mBEEF gives lanthanum copper oxide (LaCuO) in P4/nmm a V/N of 20 Å^3/atom.
DFT (r2SCAN) gives ordered K0.5Na0.5LiSe in P4mm a V/N of 22 Å^3/atom.